r2SCAN+rVV10 predicts that monoclinic MnCrSe$_{4}$ in P2/m has a magnetisation of 0.50 T and a spin polarisation at Fermi level of 47 %.

r²SCAN gives rhombohedral YMgSe$_{2}$ in R3m a magnetisation of 0.13 T and a spin polarisation at Fermi level of -57 %.

r²SCAN predicts that tetragonal La$_{5}$Ga$_{3}$ in P4/ncc has a magnetisation of 0.051 T and a spin polarisation at Fermi level of -17 %.

r²SCAN gives orthorhombic Y$_{3}$PdN in Cmcm a magnetisation of 0.063 T and a spin polarisation at Fermi level of 40 %.

r²SCAN gives rhombohedral CrMnFe$_{6}$ in R$\bar{3}$m a magnetisation of 1.95 T and a spin polarisation at Fermi level of -33 %.

r²SCAN predicts that monoclinic Fe$_{2}$Pd$_{6}$Ga in C2/m has a magnetisation of 0.68 T and a spin polarisation at Fermi level of -42 %.

r2SCAN+U predicts that rhombohedral PbCr$_{3}$(BO$_{3}$)$_{4}$ in R32 has a magnetisation of 0.47 T and a spin polarisation at Fermi level of 97 %.

r2SCAN+rVV10 predicts that rhombohedral KLi$_{2}$NpI$_{6}$ in R3 has a magnetisation of 0.12 T.

r²SCAN predicts that rhombohedral Na$_{4}$Mn$_{3}$TaS$_{8}$ in R$\bar{3}$m has a magnetisation of 0.18 T and a spin polarisation at Fermi level of 37 %.

r²SCAN predicts that tetragonal YbMnCoGe$_{2}$ in I$\bar{4}$m2 has a magnetisation of 0.32 T and a spin polarisation at Fermi level of 45 %.

r2SCAN+rVV10 gives Ba2U3S8 in C2/m a magnetisation of 0.18 T and a spin polarisation at Fermi level of 100 %.

r²SCAN gives orthorhombic VNi$_{6}$Ir in Amm2 a magnetisation of 0.39 T and a spin polarisation at Fermi level of -67 %.

r²SCAN gives Fe5Al4 in I4/mmm a magnetisation of 1.25 T and a spin polarisation at Fermi level of -40 %.

r2SCAN+rVV10 predicts that rhombohedral MnCr$_{3}$Te$_{8}$ in R$\bar{3}$m has a magnetisation of 0.39 T and a spin polarisation at Fermi level of 27 %.

r2SCAN+U gives triclinic FeV$_{5}$(PO$_{4}$)$_{6}$ in P1 a magnetisation of 0.082 T.

r²SCAN predicts that Zr4Ni3Cu in Pmm2 has a magnetisation of 0.032 T and a spin polarisation at Fermi level of 9 %.

r²SCAN gives tetragonal NiRhPd$_{2}$ in P4/mmm a magnetisation of 0.60 T and a spin polarisation at Fermi level of -71 %.

r²SCAN gives Na2RhO3 in C2/m a magnetisation of 0.18 T and a spin polarisation at Fermi level of -100 %.

r²SCAN gives hexagonal La$_{2}$Fe$_{12}$Si$_{7}$ in P$\bar{6}$ a magnetisation of 1.06 T and a spin polarisation at Fermi level of -17 %.

r²SCAN gives tetragonal VFeNi$_{14}$ in P4/mmm a magnetisation of 0.74 T and a spin polarisation at Fermi level of -69 %.

r2SCAN+U+rVV10 gives trigonal RbSrVCl$_{6}$ in P312 a magnetisation of 0.082 T.

r2SCAN+U gives Fe2VO4 in C2/m a magnetisation of 0.15 T. As measured, Fe2VO4 (spinel, Fd-3m) has a saturation moment per atom of 0.103 μB (4.2 K).

r2SCAN+rVV10 gives triclinic C$_{16}$H$_{20}$MnN$_{8}$O$_{6}$ in P$\bar{1}$ a magnetisation of 0.13 T.

r²SCAN predicts that orthorhombic VRu$_{2}$Ir in Ama2 has a magnetisation of 0.073 T and a spin polarisation at Fermi level of -2 %.

r²SCAN gives trigonal TiW$_{3}$Fe$_{8}$ in P3m1 a magnetisation of 1.47 T and a spin polarisation at Fermi level of 39 %.

r²SCAN gives monoclinic TlCrAsO$_{6}$ in C2 a magnetisation of 0.23 T.

r²SCAN predicts that Ni2RhPd in I4/mmm has a magnetisation of 0.71 T and a spin polarisation at Fermi level of -64 %.

r²SCAN gives orthorhombic FeNiPd$_{4}$ in Cmmm a magnetisation of 0.78 T and a spin polarisation at Fermi level of -62 %.

r²SCAN gives tetragonal Ti$_{3}$NiZn$_{2}$ in P4/mmm a magnetisation of 0.19 T and a spin polarisation at Fermi level of -6 %.

r²SCAN predicts that orthorhombic Ni$_{6}$RhZn in Fmmm has a magnetisation of 0.59 T and a spin polarisation at Fermi level of -63 %.

r²SCAN predicts that tetragonal NiRh$_{5}$Zn$_{4}$ in P4/mmm has a magnetisation of 0.22 T and a spin polarisation at Fermi level of -20 %.

r²SCAN predicts that Ni4Rh7Ir in P-1 has a magnetisation of 0.50 T and a spin polarisation at Fermi level of -8 %.